With PBE0, we obtain for Li3NbO4 [Pmn21] a formation energy of -2.52 eV per atom.
Calculations on AgCs₃O [#148] with r2SCAN yield a formation energy of -0.63 eV per atom.
Calculations on o-silicon diphosphide [#62] with r2SCAN yield a formation energy of -0.16 eV per atom.
Calculations on CaRuBeH6 [P3m1] with r2SCAN yield a formation energy of -0.39 eV per atom.
With PBEsol, we obtain for Na₅SiP₃O₁₂ [#161] a formation energy of -2.21 eV per atom.
With r2SCAN, we obtain for Li₃C [#12] a formation energy of 0.05 eV per atom.
When TiS (NiAs type, P63/mmc) is measured, the formation enthalpy is -271.96 kJ/mol (298 K). Calculations on TiS (titanium monosulfide) [#187] with r2SCAN+rVV10 yield a formation energy of -1.70 eV per atom.
Calculations on TlAuSe [P4/nmm] with r2SCAN+rVV10 yield a formation energy of -0.10 eV per atom.
With r2SCAN, we obtain for MnNbGe [#189] a formation energy of -0.43 eV per atom.
With r2SCAN+rVV10, we obtain for CaSnN2 [R-3m] a formation energy of -0.70 eV per atom.
With r2SCAN+rVV10, we obtain for Ag₃AsI₆ [#12] a formation energy of -0.22 eV per atom.
With r2SCAN, we obtain for Ga₂Rh₃Zr [#164] a formation energy of -0.84 eV per atom.
Calculations on Pt₃Tc₅B [#8] with r2SCAN yield a formation energy of -0.13 eV per atom.
With r2SCAN, we obtain for Fe₈Ti₃ScSi₄ [#221] a formation energy of -0.43 eV per atom.
Calculations on HfLi₂Se₃ [#12] with r2SCAN yield a formation energy of -1.53 eV per atom.
Calculations on Cu₂LiO₃ [#59] with r2SCAN yield a formation energy of -1.08 eV per atom.